First-principles data

## InGa₂Sb₃ [Cm], (010) surface plane, 20.2 Å film
SevenNet-0 (machine-learned potential) results
surface energy: 0.3 J/m2

## Sr₃CrN₃ [P6₃/m], (0001) surface plane, 13.1 Å film
PW91 results
remark: doubtful: it includes the strain energy of another functional's geometry
surface energy: 0.6 J/m2

## ZrTiO₄ (zirconium titanate) [C2/m], (001) surface plane, 6.5 Å film
PET-MAD-S 1.6 (machine-learned potential) results
surface energy: 1.3 J/m2

## zinc-blende CdSe [F-43m], (110) surface, 4.3 Å film
PET-MAD-S 1.6 (machine-learned potential) results
surface energy: 0.3 J/m2

## MgCd2SeTe2 [P3m1], (11-20) surface, 6.7 Å film
DFT-LDA results
remark: doubtful: it includes the strain energy of another functional's geometry
surface energy: 0.4 J/m2

## B11 TiCu, (001) surface plane, 11.9 Å film
DFT (PBEsol) results
remark: doubtful: it includes the strain energy of another functional's geometry
surface energy: 2.7 J/m2

## AuGa [Pnma], (100) surface plane, 15.5 Å film
PET-MAD-S 1.6 (machine-learned potential) results
surface energy: 0.9 J/m2

## TiTaSi4 [C2/m], (110) surface, 3.4 Å film
DFT (PBEsol) results
surface energy: 2.2 J/m2

## In₂AlPAs₂ [Cm], (010) surface plane, 6.2 Å film
PET-MAD-S 1.6 (machine-learned potential) results
surface energy: 0.7 J/m2

## ZrLiSiAs [P4/nmm], (100) surface plane, 3.6 Å film
DFT (PBEsol) results
surface energy: 1.5 J/m2

## CsCl-type iron monoaluminide, (110) surface plane, 8.1 Å film
DFT (PBE) results
surface energy: 1.9 J/m2

## LaAu₂ [P6/mmm], (101̄1) surface plane, 5.4 Å film
LDA (VWN) results
remark: doubtful: it includes the strain energy of another functional's geometry
surface energy: 0.9 J/m2

## MgZnSe2 [P3m1], (11-20) surface, 8.2 Å film
DFT-LDA results
remark: doubtful: it includes the strain energy of another functional's geometry
surface energy: 0.5 J/m2

## Co₂CuAl [C2/c], (001) surface plane, 8.3 Å film
EAM (force field) results
surface energy: 1.5 J/m2

## ScTaMnCo [P4mm], (110) surface plane, 6.5 Å film
SevenNet-0 (machine-learned potential) results
surface energy: 1.8 J/m2

## Pb₅SnSe₆ [C2/m], (010) surface plane, 12.9 Å film
PET-OMAD-S (machine-learned potential) results
surface energy: 0.4 J/m2